Nb5MoC3P3 (P3m1); r2SCAN; enthalpy of formation: -0.58 eV/atom
AlSb (Cm), started as Cm; LDA; enthalpy of formation: 0.07 eV/atom; vs lab value: AlSb (zincblende, F-43m): formation enthalpy -50.2 kJ/mol (300 K)
Al3N2P (P3m1); PET-OMat-S (machine-learned potential); enthalpy of formation: -0.90 eV/atom
In2PAs (P3m1); PBEsol; enthalpy of formation: -0.19 eV/atom
NbPt2Si3 (Pmc21); PBE (remark: doubtful: it includes the strain energy of another functional's geometry); enthalpy of formation: -0.64 eV/atom
InGaAl3Sb5 (Imm2); PBEsol; enthalpy of formation: -0.10 eV/atom
Mg2PCl (R3m); PBE; enthalpy of formation: -0.86 eV/atom
Fe2NiSn (Ama2); PBEsol (remark: doubtful: it includes the strain energy of another functional's geometry); enthalpy of formation: -0.03 eV/atom
YCoGe (Pnma); PBE; enthalpy of formation: -0.67 eV/atom
Cs4HfTiCl12 (R-3m); rSCAN (remark: doubtful: it includes the strain energy of another functional's geometry); enthalpy of formation: -2.23 eV/atom
MnCdTe2 (R3m); PBE (remark: not the ground state; doubtful: it includes the strain energy of another functional's geometry); enthalpy of formation: -0.24 eV/atom
In3AlN4 (Cm); revPBE; enthalpy of formation: -0.07 eV/atom
Mn6SiGeC2 (P4/mmm); PBE; enthalpy of formation: -0.15 eV/atom
Li4AuF5 (R-3m); PET-MAD-S 1.6 (machine-learned potential); enthalpy of formation: -2.64 eV/atom
AlBP2 (P-4m2); SevenNet-0 (machine-learned potential); enthalpy of formation: -0.30 eV/atom
TiMoN2 (Cc); r2SCAN; enthalpy of formation: -1.11 eV/atom
Li2Ta2P3Cl3 (Amm2); PBE; enthalpy of formation: -0.59 eV/atom
BaSnZr2O6 (Cmcm); MACE-MPA-0 (machine-learned potential); enthalpy of formation: -2.96 eV/atom
Sc4O3S3 (P2/m); PBEsol (remark: doubtful: it includes the strain energy of another functional's geometry); enthalpy of formation: -2.60 eV/atom
PbBi2Te4, nanosheet; PET-OMAD-S (machine-learned potential); enthalpy of formation: -0.25 eV/atom
ScInN2 (Pm); PET-OMat-S (machine-learned potential); enthalpy of formation: -0.82 eV/atom
ScAlGa2N4 (Pm); PBE; enthalpy of formation: -0.92 eV/atom
ZrHfS4 (R-3m); r2SCAN; enthalpy of formation: -1.49 eV/atom
Cs2Co2ZnO4 (C2/c); PBE+U; enthalpy of formation: -1.42 eV/atom